| formula | space group | theory | result |
|---|---|---|---|
| RbH<sub>2</sub>Cl | Pmmn, orthorhombic | r2SCAN+rVV10 | E<sub>hull</sub> 31 meV per atom; cohesive energy per atom 2.82 eV per atom; D<sub>calc</sub> 2.37 g/cm3 |
| AgIn(SeO<sub>4</sub>)<sub>2</sub> | C2/m, monoclinic | DFT-r2SCAN | B/G 1.94; longitudinal wave velocity 3.73 km s⁻¹; shear sound velocity 2.06 km s⁻¹; mean sound velocity v<sub>m</sub> 2.29 km s⁻¹; characteristic Debye temperature Θ 280 K; minimal lattice thermal conductivity (k<sub>min</sub>) 0.73 W/m·K |
| Cs<sub>2</sub>TeO<sub>3</sub> (cesium tellurite) | P321, trigonal | r2SCAN+rVV10 shifted to the HSE06 gap | long-wavelength limit of the optical refractive index n<sub>∞</sub> 1.75; high-frequency dielectric constant 3.07; refractive index n (λ = 589 nm) 1.79; Δn (long-wavelength limit) 0.074; birefringence at a wavelength of 589 nm 0.084; constringence 31 |
| CsYTiSe4 | P21/m | r2SCAN+rVV10 | hole effective mass along the b axis 0.47 m_e; m<sub>h</sub> at 8° to [100] 3.6 m_e; hole effective mass at 8° from the normal to the ab plane 15 m_e |
| CH<sub>2</sub>N<sub>4</sub> | P1, triclinic | r2SCAN+rVV10 | G-modulus 8.8 GPa; Young's modulus 22.8 GPa; Poisson's ratio 0.30; D<sub>calc</sub> 1.66 g/cm3; B 14.2 GPa; universal anisotropy factor A<sub>U</sub> 19 |
| CaYB | Cmcm, orthorhombic | DFT-r2SCAN | mean net atomic charge of B from Bader analysis -1.26 e |
| Sr2YCu2MnO7 | Ima2 | r2SCAN+U | magnetic moment at the Mn site 3.22 Bohr magnetons |
| Mn (manganese) | Cmcm, orthorhombic | DFT-r2SCAN | elastic constant C<sub>11</sub> 188 GPa; elastic constant C<sub>12</sub> 7.3 GPa; elastic constant C<sub>13</sub> 12.1 GPa; elastic constant C<sub>22</sub> 168 GPa; elastic constant C<sub>23</sub> 41.9 GPa; elastic constant C<sub>33</sub> 162 GPa |